| Crystal | Space group | Case | Theory | Remark | E_surf [J/m^2] |
|---|---|---|---|---|---|
| (10-12)-oriented InZr3N2 surface | P6_3/mmc | - | DFT-r2SCAN | - | 1.65 |
| (11-1)-oriented CaCu3Mn2Ru2O12 surface | C2/m | - | DFT-r2SCAN | - | 1.36 |
| (001)-oriented T2-molybdenum borosilicide surface | - | - | DFT-r2SCAN | - | 2.83 |
| Ni2B (dinickel boride) | Pnma | (001) facet, nonmagnetic calculation | DFT-r2SCAN | - | 2.33 |
| (151)-oriented Ta5V surface | Cmmm | - | DFT-r2SCAN | - | 2.75 |
| (100)-oriented Cu6ZnFe2Sn3S12 surface | I-4 | - | DFT-r2SCAN | - | 0.96 |
| NbSbO5 | C2/c | (001) surface | DFT-r2SCAN | - | 1.00 |
| (10-1)-oriented HgIn2Te2 surface | P2_1/m | - | r2SCAN+rVV10 | perhaps lowered by a distortion | 0.37 |
| D019 Ti3In | P63/mmc | (20-21) surface | DFT-PBEsol | - | 1.90 |
| (123)-oriented MnFe5Co6 surface | Immm | - | DFT-r2SCAN | - | 2.72 |
| rutile MnF2 | P42/mnm | (100) surface | r2SCAN+U | - | 0.64 |
| (331)-oriented half-Heusler titanium nickel stannide surface | - | nonmagnetic calculation | DFT-r2SCAN | may be polar | 2.09 |